HSE06 gives tetragonal Al4NiRh5 [P4/mmm] a magnetic moment of 0.2 μB/atom. r²SCAN predicts that the rhombohedral AuNSr2 (11-20) surface [R3m] (film thickness 3.8 Å) has an average distance from each atom to its closest neighbor of 2.574 Å, a distance between the top and bottom atomic planes of the slab of 2.383 Å and a minimum nearest-neighbour distance of 2.373 Å. LDA gives a neutral Mg-on-In antisite defect in tetragonal In2Mg [I4/mmm] (27-atom host supercell, Mg-rich regime) (remark: doubtful: it includes the strain energy of another functional's geometry) a formation energy of -0.2 eV. LDA gives the tetragonal Co4Ni5 (100) surface [I4/mmm] (film thickness 14.7 Å) (remark: doubtful: it includes the strain energy of another functional's geometry) a γ_surf of 3.3 J m-2.